Q: What does DFT (LDA) give for TiAgSi2 (P4/nmm)?
A: The N(E) within ~0.2 eV of E_F is 0.488 states/eV per atom.

Task: estimate the SCAN+rVV10 result for MnFePtNi5 (Amm2).
Answer: N(E) within ~0.2 eV of E_F 0.425 states/eV per atom, DOS spin polarization near E_F -32.46 % and largest single-site spin moment (m_max) 3.683 Bohr magnetons